First-principles data

Q: What does PBE0 give for trigonal AlAsB₂P₂ [P3m1] (uniaxially strained by -1.2% along [0001])?
A: The calculated direct band gap is 2.991 eV.

Q: What does GGA-PBE give for tetragonal InNaS₂ [I-42d]?
A: The calculated direct band gap is 2.173 eV.

Task: estimate the HSE06@PBE result for a sheet of Sb4Se3Te3.
Answer: calculated direct band gap 1.280 eV

Task: estimate the PBE0@PBE result for a sheet of GaSe (+0.75% biaxial strain in its plane).
Answer: calculated direct band gap 3.398 eV

Task: estimate the GGA-PBE result for orthorhombic MgTe₃Zn₂ [Imm2] (+2% isotropic strain within the (001) plane).
Answer: calculated direct band gap 1.351 eV

Q: What does GW (G₀W₀@PBE) give for SnGeO4 [Cmmm]?
A: The calculated direct band gap is 2.149 eV.

Task: estimate the PBE0@PBE result for trigonal B₂K₃Nb₃O₁₂ [P31m] (+0.8% isotropic strain within the (0001) plane).
Answer: calculated direct band gap 4.909 eV

Task: estimate the HSE06@PBE result for monoclinic GeN₄Si₂ [Pm] (at a pressure of 10 GPa).
Answer: calculated direct band gap 5.603 eV